Q: What does optB88-vdW//rev-vdW-DF2 give for the reaction chain-C6* → 2 CCC* on Ni/Si-terminated NiSi(111) (chain-C6: a chain of bare carbon atoms) (remark: the same calculation in rev-vdW-DF2 missed its lab check; the surface itself rearranges; the barrier may be too low, as DFT didn't follow the whole path)?
A: The transition-state energy relative to the adsorbed reactant is 1.51 eV.

Task: estimate the PBEsol on r2SCAN geometries result for dissolved Ag in Ti2N (space group P42/mnm) (rich limits set by the pure elements or spontaneous vacancies, ignoring other compounds) (remark: not checked against measurements).
Answer: Ti-rich equilibrium activation enthalpy of interstitial diffusion, with its most stable site as the zero of energy 1.60 eV and N-rich equilibrium activation enthalpy of interstitial diffusion, with its most stable site as the zero of energy 3.81 eV

Task: estimate the LAK on r2SCAN geometries result for an O atom (bonded to 2 In, 1 Ga and 1 Zn; 3.65 Å from the defect) at an O vacancy holding one H (charge -1; as H on metal; the missing O was bonded to 3 In and 1 Ga; nearest metals In at 2.2 Å, In at 2.2 Å, Ga at 2.6 Å, In at 2.9 Å and In at 3.0 Å) in amorphous In-Ga-Zn-O (In:Ga:Zn = 4:1:1) (remark: such values missed their lab check; a learned potential made the glass; metals trap two of the electrons, and in HSE06 such forms are almost never as stable as charge +1; includes a lasting rearrangement of the glass).
Answer: electric quadrupole coupling constant C_Q of the O-17 nucleus 1.72 MHz

Q: What does HSE06 hybrid DFT give for a vacancy of P in zinc-blende GaP (space group F-43m) (charge -2, spin 1/2, about C2 symmetry, nucleus: P with 4 Ga at 2.34 to 2.41 Å, 2.41 Å from the atom with the most spin, mean of 2 alike) (remark: this charge is never the stable one; the isotropic part lacks core polarization)?
A: The ³¹P HFC A_xx (principal value of smallest magnitude) is 74.7 MHz, the ³¹P principal hyperfine coupling constant (intermediate in magnitude) is 76.3 MHz and the strongest principal phosphorus-31 hyperfine coupling is 106 MHz.

Q: What does r2SCAN+rVV10 give for the reaction Ti-O + H2O → Ti-OH + H-O of one molecule with one Ti-O bond in amorphous SrTiO3 network (at one 1.83 Å bond picked as typical, with the attacked Ti bonded to 5 O, and the leaving O to 2 Ti and 2 Sr at angles of 90°, 94° and 129° to the bond) (remark: barely checked against measurements; a learned potential made the glass; other bonds change too; probably about 0.2 eV too low, to judge by coupled cluster on molecules; the search is unsure in glasses with a metal; the attacked bond doesn't fully break)?
A: The reaction barrier measured from the free molecule and the empty glass is 0.73 eV.

Task: estimate the PBEsol + a Boltzmann size-effect model result for damiaoite (PtIn2) (averaged over orientations, single crystal with fully diffuse surfaces) (remark: not checked against measurements; its bulk resistivity comes from a calculation that missed its lab check).
Answer: ρ_film (5 nm, 295 K) 14.1 μΩ·cm, ρ_film (10 nm, 295 K) 10.0 μΩ·cm, ρ_film (20 nm, 295 K) 7.81 μΩ·cm and ρ_film (50 nm, 295 K) 6.41 μΩ·cm

Q: What does r2SCAN meta-GGA give for a Zn atom (bonded to 4 O; 3.89 Å from the defect) at an O vacancy (charge 0; the missing O was bonded to 1 In and 3 Zn; nearest metals Zn at 1.7 Å, Zn at 1.9 Å, In at 2.2 Å, Zn at 2.4 Å and Zn at 3.1 Å) in amorphous indium-zinc oxide (1:3 In:Zn) (remark: such values missed their lab check; a learned potential made the glass; it may ionize in a larger cell; the sign means little, as η is near 1)?
A: The ⁶⁷Zn C_Q is -16.0 MHz and the asymmetry parameter of the nuclear quadrupole interaction is 1.

Q: What does r2SCAN+rVV10//rev-vdW-DF2 give for Ti(NH)Br on the N/Ti-terminated (100) surface of TiN (remark: the same calculation in rev-vdW-DF2 missed its lab check)?
A: The E_form using solid Ti and HBr, NH3 and H2 gases as references is -2.84 eV.

Task: estimate the r2SCAN-D4//ωB97X-D3(BJ) result for the gas-phase reaction Hf(CH3O)3Cp + SiH3OH → Hf(OSiH3)(CH3O)2Cp + CH3OH (second reactant: a molecular model of a lone silanol, in its smallest model; surface modeled: silica) (remark: not checked against measurements; the saddle lies below the separated products).
Answer: enthalpic barrier at 298 K from infinitely separated reactants along the singlet reaction path -34.0 kJ/mol

Task: estimate the rev-vdW-DF2 result for CHNH2(ads) on Ni(111) (remark: this method missed its lab check).
Answer: formation energy w.r.t. CH4(g) + NH3(g) + H2(g) 1.05 eV

Q: What does r2SCAN+rVV10 give for the reaction Si-H + H2 → Si-H + H2 of one molecule with one Si-H bond in hydrogenated amorphous silicon-carbon alloy (a-SiC:H) with 42 at.% H (model composition Si40C44H60) (at one 1.5 Å bond picked for a low product, with the attacked Si bonded to 1 H and 3 C, and the leaving H to 1 Si) (remark: the glass is a bond-switching model; an exchange, so it measures only a rearrangement of the glass)?
A: The vibrational zero-point term in the reaction energy (starting from the free molecule and the gas-free glass, ending with the by-product as free gas) is 0.00 eV.

Q: What does ωB97M-V/SMD//B3LYP-D4 give for the breaking of the Si-N bond in a cluster model of SiCN, Si(NH2)3-NHSi(CH3)3, on reaction with HF in the aqueous phase (3 further explicit waters, etchant at 1 mol/L, associative path) (remark: this method missed its lab check)?
A: The relative electronic energy of intermediate 3 (adduct, separated reactants as zero) is -91.8 kJ/mol, the electronic energy of the fourth transition state (Si–N bond breaking) with respect to the isolated reactants is -74.7 kJ/mol and the E_elec(PC) rel. to isolated reactants is -147.5 kJ/mol.

Task: estimate the ωB97M-V//ωB97X-D3(BJ) result for the gas-phase ligand exchange Ir(acac)(cod) + BH3 → IrH(cod) + BH2OC(CH3)(CHC(CH3)(O)) (acac: acetylacetonate, cod: 1,5-cyclooctadiene) (remark: not checked against measurements).
Answer: enthalpy change from reactants to products at 298 K 19.9 kJ/mol, Δ_rG(100 °C, 1 bar) 4.9 kJ/mol, Δ_rG(200 °C, 1 bar) 0.3 kJ/mol, Δ_rG(300 °C, 1 bar) -4.3 kJ/mol and Δ_rG(400 °C, 1 bar) -8.9 kJ/mol

Task: estimate the ωB97M-V//ωB97X-D3(BJ) result for the formation of the SiHFCl⁺/F⁻ ion pair in electron collisions with free SiHF2Cl molecules (remark: not checked against measurements).
Answer: thermodynamic energy threshold E_thr at 0 K 11.42 eV

Q: What does DFT-LDA give for BaTiO3 with the perovskite structure ((001) film clamped to the lattice of SrVO3, space group P4mm, pseudocubic axes a ≤ b) (remark: not checked against measurements)?
A: The a-axis length is 3.776 angstrom, the unit cell parameter b is 3.776 angstrom, the cell parameter along the c axis is 4.264 angstrom, the V/Z is 60.81 Å^3 and the avg. ∠M–X–M (X = anion linking MX₆ octahedra) is 169.6 degrees.

Task: estimate the RPBE//rev-vdW-DF2 result for the reaction Al(CH3CH(CH2)CH3)2(hfac)* → Al(CH3CH(CH2)CH3)(hfac)* + CH3CH(CH2)CH3* on Al-terminated θ-CuAl2(001) (hfac: hexafluoroacetylacetonate) (remark: this method puts whole depositions too far uphill).
Answer: energy of reaction with all species adsorbed separately -0.63 eV

Task: estimate the PBEsol on r2SCAN+rVV10 geometries result for a free-standing (100) slab of nonpolar orthorhombic (Pbcn) ZrO2 with 6 cation layers (indexed on a 5.0 × 5.6 × 5.2 Å cell, with 2 H2O taken up on each face per 29 Å² cell) (remark: not checked against measurements).
Answer: E(parent bulk) − E(monoclinic P21/c bulk) 159.5 meV per cation

Task: estimate the r2SCAN+rVV10 with HSE06 band edges result for Zn on Ge's site in alpha-GeSe (space group Pnma) (in the growth that favours it most, with chemical potentials relative to the elements of -1.21 eV for Zn and 0 eV for Ge) (remark: not checked against measurements).
Answer: formation energy (charge 0, Fermi level at VBM) 0.79 eV, formation energy (charge -1, Fermi level at VBM) 2.18 eV, formation energy (charge -2, Fermi level at VBM) 3.11 eV and formation energy (E_F = E_g/2) 0.79 eV

Task: estimate the r2SCAN meta-GGA result for Si on Ga's site next to interstitial H in CuAu-I ordered InGaAs2 (space group P-4m2) (In and Ga in alternate (001) planes (the real alloy is mostly random), charge 0, Cs symmetry, local vibrational mode: the 2nd highest of 5, a bend or wag of H across its bond to Si).
Answer: harmonic vibrational frequency 897 cm-1, harmonic wavenumber for a supercell of 64 lattice sites with single-k-point sampling 916 cm-1 and harmonic vibrational frequency of the deuterated defect (H → D) 637 cm-1

Task: estimate the PBE0-D3(BJ) result for the gas-phase reaction TiEt2 → TiEt + Et (remark: a ground state's spin is unsure).
Answer: bond dissociation enthalpy at 298 K 233.7 kJ/mol and ΔS of reaction at T = 298 K and p = 1 bar 183 J/(mol K)

Task: estimate the DFT (PBEsol) result for erbium-doped wurtzite AlN (50% of cation sites) (stress-free, one quasi-random Al24Er24N48 cell) (remark: the same calculation in r2SCAN+rVV10 missed its lab check).
Answer: high-frequency relative permittivity ε_∞ perpendicular to c 5.94 and high-frequency dielectric constant parallel to the c axis 6.20

Q: What does r2SCAN+rVV10 give for MgCp2 adsorbed on bare monoclinic HfO2(-111) (coverage 0.76 per nm², intact) (remark: partly dissociated, with a bond stretched by over 18%)?
A: The adsorbate charge state from Bader charge analysis (net charge, electron gain negative) is 0.26 e and the adsorbate-induced shift of the vacuum level is -0.18 eV.

Task: estimate the DFT (PBEsol) result for Ni diffusion along the Σ7 (321)[-111] symmetric tilt grain boundary in bcc W (remark: the same calculation in r2SCAN missed its lab check).
Answer: E_seg relative to the most stable bulk W site (negative = bound) -1.36 eV

Task: estimate the rev-vdW-DF2//r2SCAN+rVV10 result for the reaction Ru(tmm)(CO)3 → C7H5O3Ru* + H* (by C-H scission; Ru(tmm)(CO)3 = tricarbonyl(trimethylenemethane)ruthenium) at a full inhibitor layer of pyridine (bound by pyridine → C5H4N* + ½ H2; 4.6 per nm²), less one molecule per cell, on bare Mo(110) (1.54 nm² cell) (remark: not checked against measurements; the inhibitors move aside, over an unknown barrier).
Answer: ΔE_TS (vs. separated reactants) 0.78 eV, reaction barrier from the adsorbed state 1.23 eV, ΔE_TS = E_TS(with inhibitor) − E_TS(without inhibitor), best site on each surface 5.39 eV and reaction energy to the adsorbed products, relative to the separated reactants -0.37 eV